{"compound": "initially bare amorphous HfO2, after adsorbing 7.5 HCl per nm²", "system": "1.20 nm² cell", "method": "r2SCAN+rVV10", "remark": "a rebuilt layer, which a real surface needn't reach; from a provisional projection; one patch of a glass that a learned potential made", "mean ICOHP of the intact back bonds to O before the modification (surface Hf bonded to 1 Cl of the added atoms) [eV]": -5.38}
{"compound": "bare m-ZrO2(001) + 0.9 HF(ads)/nm² in a rearranged geometry", "system": "1.07 nm^2 surface supercell", "method": "r2SCAN+rVV10", "remark": "from a provisional projection", "mean ICOHP of the intact back bonds to O before the modification (surface Zr bonded to 1 F of the added atoms) [eV]": -4.78, "mean ICOHP of the intact back bonds to O after the modification (surface Zr bonded to 1 F of the added atoms) [eV]": -4.34}
{"compound": "SrO-terminated tetragonal SrTiO3 (001), originally clean, after adsorbing 2.5 HF per square nanometre", "system": "1.21 nm^2 surface supercell", "method": "r2SCAN+rVV10", "remark": "from a provisional projection", "mean ICOHP of the intact back bonds to O before the modification (surface Sr bonded to 1 F of the added atoms) [eV]": -0.63, "mean ICOHP of the intact back bonds to O after the modification (surface Sr bonded to 1 F of the added atoms) [eV]": -0.56}
{"compound": "hydroxylated MgO(111), with 13.1 bridging OH per nm², after replacing 13.1 OH per nm² by F", "system": "0.92 nm² cell", "method": "r2SCAN+rVV10", "remark": "from a provisional projection", "mean ICOHP of the intact back bonds to O before the modification (surface Mg bonded to 3 F of the added atoms) [eV]": -1.35, "mean ICOHP of the intact back bonds to O after the modification (surface Mg bonded to 3 F of the added atoms) [eV]": -1.30}
{"compound": "0.8 HF nm⁻² adsorbed on fluorinated anatase TiO2(001) bearing 4.7 terminal F nm⁻²", "system": "1.28 nm^2 surface supercell", "method": "r2SCAN+rVV10", "remark": "a rebuilt layer, which a real surface needn't reach; from a provisional projection", "mean ICOHP of the intact back bonds to O before the modification (surface Ti bonded to 1 F of the added atoms) [eV]": -4.55, "mean ICOHP of the intact back bonds to O after the modification (surface Ti bonded to 1 F of the added atoms) [eV]": -4.38}
{"compound": "α-quartz SiO2(10-10) with 7.6 vicinal silanols per nm², after adsorbing 0.8 HF per nm²", "system": "1.31 nm^2 surface supercell", "method": "r2SCAN+rVV10", "remark": "from a provisional projection", "mean ICOHP of the intact back bonds to O before the modification (surface Si bonded to 1 F of the added atoms) [eV]": -9.12, "mean ICOHP of the intact back bonds to O after the modification (surface Si bonded to 1 F of the added atoms) [eV]": -9.32}
{"compound": "initially bare α-Al2O3(1-102), after replacing 12.3 O per nm² by S", "system": "1.22 nm^2 surface supercell", "method": "r2SCAN+rVV10", "remark": "a rebuilt layer, which a real surface needn't reach; from a provisional projection", "mean ICOHP of the intact back bonds to O before the modification (surface Al bonded to 1 S of the added atoms) [eV]": -4.55, "mean ICOHP of the intact back bonds to O after the modification (surface Al bonded to 1 S of the added atoms) [eV]": -5.52}